Calculated properties

crystal	case	theory	remark	electronic free energy relative to AbA BaB stacking with 3×10¹³ electrons per cm² [meV per unit cell]
antiparallel bilayer of WS2 on MoS2 midway between AbA BaB and AbA CbC stacking	stacking read from the bottom up, capitals denote anions, lattice-matched by strain, electrostatically doped in a symmetric double-gate geometry, carrier temperature 300 K, ions clamped	rev-vdW-DF2 with spin-orbit coupling	not checked against measurements	21.99